Computed values

PET-MAD-S 1.6 (machine-learned potential) predicts that LiHg2BSe4 (I-4) (+1.5% biaxial strain in the (001) plane) has a lowest optical phonon at the zone centre (negative if imaginary) of 33.37 cm⁻¹.
r²SCAN+SOC predicts that AgAuSn8 (C222) has a volume of 25.6 Å³ per atom.
r2SCAN predicts that Ba2Ag2S2Se (C2/m) (+1.5% biaxial strain in the (001) plane) (remark: without LO-TO splitting) has a highest zone-center phonon of 213 cm⁻¹.
PBEsol predicts that CGe5 (P3m1) has a formation energy of 0.43 eV per atom.
CHGNet 0.3.0+D3(BJ) (machine-learned potential) predicts that stannite copper zinc germanium selenide (+3.6% shear strain between [001] and [100]) has an energy relative to the unstrained cell of 0.663 meV/atom and a shear stress of 0.298 GPa.
PBEsol predicts that AgCuGa2 (I4/mmm) has a lowest optical phonon at the zone centre (negative if imaginary) of 77.31 cm⁻¹.
r2SCAN gives Zn8AgAu (P2/m) (on the lattice of Ni8AgAu) a lowest optical phonon at the zone centre (negative if imaginary) of 61.70 cm⁻¹.
B3PW91 predicts that Na2AcBiSe4 (P2/m) has a theoretical band gap of 2.45 eV.